{"compound": "clean Si0.5Ge0.5(100)-p(2×2) with asymmetric dimers after uptake of 1.6 O/nm²", "system": "removal of one surface atom as GeO(g), 1.23 nm^2 surface supercell", "method": "rev-vdW-DF2//r²SCAN+rVV10", "remark": "not checked against measurements; a rebuilt layer, which a real surface needn't reach; an upper bound; one random arrangement of the alloy", "energy cost of removal at the easiest site found, with any ligands abstracted from the surface [eV]": 4.23}
{"compound": "amorphous Al2O3 with 7.2 × 10¹⁴ F atoms/cm²", "system": "etch step HBr(g) → Br (on 1 Al) + H (on 1 O), with the surface's O-Al and O-Al parted (HBr splitting its H-Br bond, starting over Al and O), supercell cross-section 1.11 nm²", "method": "HSE06-D3(BJ)//r²SCAN+rVV10", "remark": "not checked against measurements; one patch of a glass that a learned potential made; the surface is metastable, as it has a lower form", "E_ads = E(surface + reactant) − E(surface) − E(reactant) [eV]": -0.68}
{"compound": "monoclinic ZrO2, space group P21/c, doped with europium (6.25% of cation sites) and containing 1.56% compensating oxygen vacancies", "system": "zero stress, one Zr30Eu2O63 special quasirandom structure (SQS)", "method": "r²SCAN+rVV10", "average Bader charge of Eu [e]": 2.21, "average Bader charge of Zr [e]": 2.68, "average Bader charge of O [e]": -1.35}
{"compound": "amorphous In-Ga-Zn oxide (In:Ga:Zn = 3:1:1)", "system": "Ga atom (bonded to 5 O; to 4 O without the defect; 3.60 Å from the defect) at an O vacancy with one H 2.8 Å away (charge -1; as H on metal; the missing O was bonded to 3 In; the metals nearest to the vacant site are In at 1.6 Å, In at 1.8 Å, In at 2.3 Å, In at 3.2 Å and Ga at 3.6 Å)", "method": "HSE06 on r²SCAN geometries", "remark": "such values missed their lab check; a learned potential made the glass; it may ionize in a larger cell; metals trap two of the electrons, and in HSE06 such forms are almost never as stable as charge +1", "⁷¹Ga NMR quadrupolar coupling parameter C_Q [MHz]": -8.3}
{"compound": "TiAlN2", "space_group": "I41/amd", "system": "Cr on Al's site, an ordered alloy", "method": "r²SCAN", "remark": "not checked against measurements", "solution energy of Cr relative to bulk Cr and bulk Al [eV]": 0.69}
{"compound": "ZnS (zinc sulphide)", "space_group": "F-43m, #216", "system": "stretched along [110], otherwise unconstrained", "method": "r²SCAN", "length of the most stretched Zn–S bond at 12.5% tensile strain [Å]": 2.434, "length of the most stretched Zn–S bond at 15% tensile strain [Å]": 2.460, "length of the most stretched Zn–S bond at 17.5% tensile strain [Å]": 2.487, "length of the most stretched Zn–S bond at 20% tensile strain [Å]": 2.514, "length of the most stretched Zn–S bond at 22.5% tensile strain [Å]": 2.541, "length of the most stretched Zn–S bond at 25% tensile strain [Å]": 2.569}
{"compound": "the aqueous cleavage of the Hf-O bond of Hf(OH)3-OAl(OH)2(H2O) (a cluster model of doped or mixed HfO2) by H3PO4", "system": "3 further explicit waters, etchant at 1 mol/L, a path on which the metal first binds the new group", "method": "ωB97M-V/SMD//B3LYP-D4", "remark": "this method missed its lab check; the metal has fewer neighbors than in many solids, so may react far more easily than its film; the metal may hold too few waters; ωB97M-V's barriers on metals are below measured ones; forms with a further bridge, which can be much lower, were left out", "maximum Gibbs energy rise from the reactants or any minimum to a later transition state at 25 °C [kJ/mol]": 41.7, "log10 of the per-bond transition state theory rate in s⁻¹ at 25 °C in 1 M etchant": 5.5}
{"compound": "rock salt Zn0.67Mg0.33O with Ti on 4.17% of the cation sites and compensating vacancies on 4.17% of the cation sites", "system": "stress-free, one quasi-random Zn28Mg16Ti2O48 cell", "method": "r²SCAN+rVV10", "ECN of O": 5.6, "average bond length of O [Å]": 2.104}
{"compound": "reaction Ni(tmeda)Cl2* → NiCl2* + tmeda* on Al/Ni-terminated NiAl(110) precovered with 21.9 Ni per nm²", "system": "1.64 nm² cell, tmeda: tetramethylethylenediamine", "method": "harmonic transition-state theory on rev-vdW-DF2", "remark": "this method missed its lab check on clean surfaces' barriers; the program warned about an electronic state; an adsorbed state may be short-lived; the path may rise further; only an estimate, as no saddle converged; may be too fast, as any rise to the separated fragments isn't counted", "log10 of the rate constant of the forward reaction in s⁻¹ at 200 °C": 12.9, "log10 of the rate constant of the forward reaction in s⁻¹ at 300 °C": 13.0, "log10 of the rate constant of the forward reaction in s⁻¹ at 400 °C": 13.0}
{"compound": "WSi2 (tungsten disilicide)", "space_group": "I4/mmm, #139", "system": "scandium atom occupying a silicon lattice site, chemical potentials bounded by the elemental phases or spontaneous vacancy formation, competing compounds not considered", "method": "r²SCAN", "remark": "not checked against measurements; may not be converged with the cell's size", "defect formation energy of dissolved Sc, W-rich chemical potentials, bulk Sc reference [eV]": 0.76, "defect formation energy of dissolved Sc, Si-rich chemical potentials, bulk Sc reference [eV]": 1.23}
{"compound": "CH3NC(CH3)NCH2 on (010)-oriented NiSi with a mixed Ni/Si terminating layer (crystal axes chosen so that b < a < c)", "method": "rev-vdW-DF2", "remark": "this method missed its lab check on binding energies", "adsorption free energy in the harmonic approximation at 200 °C and 10 Pa [eV]": -2.25, "adsorption free energy in the harmonic approximation at 300 °C and 10 Pa [eV]": -1.93, "adsorption free energy in the harmonic approximation at 400 °C and 10 Pa [eV]": -1.61}
{"compound": "wet-etch step in which aqueous F⁻ breaks the Si-Ge bond of the SiGe cluster model SiH2(OH)-Ge(SiH3)3", "system": "microsolvated by 3 extra waters, 1 mol/L etchant, associative route", "method": "ωB97M-V/SMD//B3LYP-D4", "remark": "this method missed its lab check; the change with temperature is unreliable; ωB97M-V's barriers for Ge and SiGe are far above those from measured etch rates", "maximum Gibbs energy rise from the reactants or any minimum to a later transition state at 80 °C [kJ/mol]": 44.1, "log10 of the per-bond transition state theory rate in s⁻¹ at 80 °C in 1 M etchant": 6.3}